First-principles data

- SrLaAl3O7 [#35], electrons: HSE06 + spin-orbit coupling Seebeck coefficient at 900 K (doping 1e+18 per cm³) -546 μV/K, Seebeck coefficient at 900 K (doping 1e+19 per cm³) -350 μV/K, Seebeck coefficient at 900 K (doping 1e+20 per cm³) -168 μV/K
- Mg3(BO3)F3 [P63/m]: r²SCAN highest phonon frequency 1378 cm-1, mean phonon frequency 449 cm-1, Debye temperature of the mean phonon frequency 861 K, widest phonon gap 274 cm-1, zero point energy 83.4 meV/atom, isochoric specific heat at 298 K 0.924 J/(g K)